Simulation summary

When EuOsIrSi2 [I-4m2] is calculated with r2SCAN, the resistivity times mean free path along worst axis is 18.4 ×10⁻¹⁶ Ω m² and the spin polarisation of current is -18 %.

We ran r2SCAN on Ga2 Pd2 Pt1 [#36] and found that its states at Fermi level with spin-orbit coupling is 0.31 per eV per atom.

We ran r²SCAN+U on Fe2 Ni3 O24 P6 Ti1 [#146] and found that its energy of formation is -2.11 eV per atom.

We ran r2SCAN on CaIrSn [P4/nmm] and found that its mean interband ε2 from 800 to 2500 nm is 14.